{"compound": "pre-reactive complex in the gas-phase reaction of MoF5 with (CH3)2NNH2 forming Mo(CH3N(CH3)NH)F4 and HF", "system": "multiplicity = 2", "method": "ωB97X-D3(BJ)", "Mo–F separation for the bond that undergoes scission in the reaction [angstrom]": 1.84, "Mo–F Mayer BO (bond cleaved in the reaction)": 0.89, "H–N separation for the bond that undergoes scission in the reaction [angstrom]": 1.02, "H–N Mayer BO (bond cleaved in the reaction)": 0.98, "r(Mo–N) for the bond made in the reaction [angstrom]": 2.27, "Mo–N Mayer BO (bond made in the reaction)": 0.51}